r2SCAN gives Ag2CdSiSeS3 (Pmn21) a modulus of elasticity in shear of 16 GPa and a tensile modulus of 44 GPa.
r²SCAN+rVV10 gives rhombohedral TlTmS2 (thallium thulium sulfide) (No. 166) a modulus of elasticity in shear of 32 GPa and a tensile modulus of 81 GPa.